DFT results

fergusonite LuTaO$_{4}$ in C2/c, no. 15 | HSE06@PBE | calculated band gap: 5.96 eV
CuCoNiGe$_{2}$ in Pm, no. 6, 4/4 superlattice | PBE | mean atomic volume: 13.1 Å^3/atom